First-principles data

amorphous HfO2 with 6.7 F per nm², ligand transfer F* + NbCl5 → Cl* + NbFCl4, which hands Cl to a top Hf atom (originally bonded to 5 F and 1 O), 1.19 nm² cell by RPBE//r²SCAN+rVV10 (remark: r2SCAN+rVV10 missed its lab check on barriers; a higher saddle may lie on the way; a lower path may exist; one patch of a glass that a learned potential made; the barrier may be largely the molecule's release from another site; the ligand ends on another atom; the surface is metastable, as it has a lower form) -> effective barrier including desorption, defined as the largest rise from any state to a later state 1.17 eV
Si(111) whose top-layer Si atoms each carry one H, etch step (*Si)SiCl3 + Cl(g) → *Si• + SiCl4(g) (Cl• breaking the last Si-Si back bond; once the site has reacted with 2 HCl), periodic surface cell, 1.15 nm² in area by r²SCAN+rVV10 (remark: this method missed its lab check on barriers; a barrierless path may exist; semilocal DFT tends to lower or remove radicals' barriers; the path was followed in a higher electronic state) -> effective barrier including desorption, defined as the largest rise from any state to a later state 0.32 eV